DFT results

Formula & Symmetry & Case & Theory & Remark & D(E) averaged from about 0.4 eV below to about 0.4 eV above E$_F$ [states/eV per atom] \\
\hline
orthorhombic Y$_2$AgZn$_4$Al$_3$ & C222, #21 & - & r²SCAN & doubtful & 0.355 \\
orthorhombic RuIrCu$_2$Al$_8$ & C222, #21 & Pb substituting for Al (next to 11 Al, 2 Cu, 1 Ir and 1 Ru), substitution level 1/24 & GGA-PBEsol & - & 0.391 \\
tetragonal RhPd$_2$In$_4$ & I4/mmm, #139 & neutral Rh antisite on the Pd site, 28-atom supercell & HISS & - & 0.357 \\
Nb6IrAu & Pm-3 & - & SOGGA & - & 0.894 \\